Calculated properties

Within HISS, F on O's site in amorphous InGaZnO4 of low density (4.75 g/cm³) (at an O site originally bonded to Ga at 1.83 Å, Ga at 1.85 Å, Zn at 1.90 Å, Fermi level at the conduction band minimum, against ½F2 and ½O2) (remark: a learned potential made the glass; not checked against measurements; one site in one model) is found to have a formation energy of the defect in the +1 charge state of -0.15 eV and a formation energy of the defect in the -1 charge state of 0.14 eV.